Calculated properties

[RPBE//r²SCAN+rVV10] (2×1)-reconstructed Ge(100) carrying one H on every dimer atom and 2.3 adsorbed HCl/nm², lateral cell area of 1.28 nm² (remark: a rebuilt layer, which a real surface needn't reach; r2SCAN+rVV10 missed its lab check on level shifts): shift of the vacuum level from the unmodified surface, relative to the potential deep in the slab = 0.59 eV
[DD-PBE0 on HSE06 geometries] wurtzite AlN, boron-silicon pair (B_Al–Si_Al), charge 0, spin 1/2, about C1 symmetry, nucleus: Al with 4 N at 1.88 to 1.93 Å, 2.48 Å from the atom with the most spin (remark: the isotropic part lacks core polarization): a_iso(²⁷Al) = -10.5 MHz, ²⁷Al anisotropic hyperfine constant b (A∥ = a + 2b) = 5.72 MHz
[DD-r²SCAN] C (Fd-3m), sulfur-sulfur pair (S_C–S_C), charge-state-specific ground-state geometry: defect relaxation volume for q = 0 = 15.5 Å3, strain derivative of the formation energy in charge state 0 under tensile biaxial strain in the (001) plane = -810 meV/%, strain sensitivity of the defect formation energy under [110] uniaxial tensile stress, signed minimum over orientations (q = 0) = -549 meV/%, dE_f/dε for uniaxial stress ∥ [110] (ε > 0 in tension, q = 0, max. over orientations) = -252 meV/%
[HISS] extra O atom at an interstitial site near the amorphous ZrO2/amorphous Al2O3 interface, 4.3 Å inward from interface 1 in amorphous ZrO2, bonded to 1 O + 2 Zr at q = +2 and to 3 Zr at q = -2 (remark: one site in one model; its depth differs with its charge; the same calculation in HSE06 missed its lab check): effective correlation energy U (negative for negative-U behavior), charge state 0 = 1.66 eV, effective correlation energy U (negative for negative-U behavior), charge state -1 = -1.13 eV
[rev-vdW-DF2] hydroxylated (101) face of α-cristobalite SiO2 with 4.9 OH nm⁻² present as single silanols, band of the antisymmetric deformation of CH3 bonded to C (2 modes per cell) at the reacting site after the step O-MoCl4* + AlEt3 → O-MoEtCl3* + AlEt2Cl (earlier: MoCl5 binds at O-H and loses Cl as HCl), lateral cell size 1.6 nm² (remark: not checked against measurements; the product may have lower forms): per-cell infrared absorption intensity for light polarized normal to the surface = 0.3 km/mol
[DD-r²SCAN] HfO2 (Pca21), La on Hf's site next to Mg on Hf's site, in its lowest form at each charge (remark: the supercell may bias an open shell's anisotropy; not checked against measurements): algebraically smallest eigenvalue of Pij, the elastic dipole tensor, in the 0 charge state (positive if the crystal expands) = 5.6 eV, middle principal value of the elastic dipole tensor Pij at q = 0 (positive = expands the crystal) = 22.2 eV, largest eigenvalue of the defect force-dipole tensor at charge 0 (positive when the defect expands the lattice) = 29.8 eV
[PBEsol on HSE06 geometries] zinc-blende GaP, oxygen-vacancy pair (O_P–V_Ga), charge 0, spin 1, about C3v symmetry, nucleus: Ga with 4 P at 2.34 to 2.37 Å, 2.34 Å from the atom with the most spin, mean of 3 alike (remark: the isotropic part lacks core polarization): A_iso(⁶⁹Ga) = -13.5 MHz, axial hyperfine coupling constant b of ⁶⁹Ga (with A∥ = a + 2b) = 0.91 MHz
[HISS] diamond cubic Si (Fd-3m), sulfur-tellurium pair (S_Si–Te_Si), total magnetization (μB): 1 for q = +1, 0 for q = 0 (remark: depends on the cell's size; such values missed their lab check): vertical emission energy for radiative electron capture at charge state +1 = 0.06 eV, E_opt (vertical), electron photoionization to the conduction band from charge 0 = 0.08 eV, vertical photoluminescence energy for hole capture at charge 0 = 1.34 eV, vertical photoionization energy for hole emission from charge state +1 = 1.36 eV
[r²SCAN-D4/SMD//B3LYP-D4] Si nitride Si-N scission by H3PO4 (Si(NH2)2(OH)-NHSiH3 cluster, aqueous phase), no further explicit waters, etchant at 1 mol/L, associative path (remark: this method missed its lab check; the change with temperature is unreliable; probably overstates the barrier, as another protonated group would leave first; ωB97M-V's Si-N barriers are far below those from measured etch rates): base-10 logarithm of the per-bond Eyring rate in s⁻¹ at 80 °C and an etchant concentration of 1 mol L⁻¹ = 6.5, base-10 logarithm of the per-bond Eyring rate in s⁻¹ at 160 °C and an etchant concentration of 1 mol L⁻¹ = 7.9
[optB88-vdW//rev-vdW-DF2] Mo((CH3)3CN)2(N(CH3)2)2* dissociating to Mo((CH3)3CN)2(N(CH3)2)* + N(CH3)2* on Mo(321) with θ(B) = 16.2 nm⁻², simulation cell of 1.67 nm² in the surface plane (remark: the same calculation in rev-vdW-DF2 missed its lab check on clean surfaces' barriers): transition-state energy referenced to the vapor-phase reactant = -4.02 eV, change in apparent activation energy relative to the clean surface, both measured from the gas phase = 0.36 eV
[DD-PBE0] H interstitial in amorphous In-Sb-O (In:Sb = 5:1) (remark: a learned potential made the glass; not checked against measurements): standard deviation among sites of the lowest single-hop oxygen-to-oxygen proton hopping barrier, charge state +1 = 0.20 eV
[TASK on r²SCAN geometries] Zn2SnO4 (P4122) doped to 3.1×10²¹ cm⁻³ with Ce on the Sn sublattice (25% of sites), non-SOC calculation, ordered array of neutral impurities, host at its undoped r2SCAN lattice constants (remark: not checked against measurements): theoretical band gap Eg of the undoped host = 2.893 eV